Simulation summary

r²SCAN predicts that NbRe2 (space group P-3m1) has a net spin moment of 0.00 μ_B/atom.
r²SCAN predicts that LaRu2GeSi (space group I4mm) has a net spin moment of 0.00 μ_B/atom.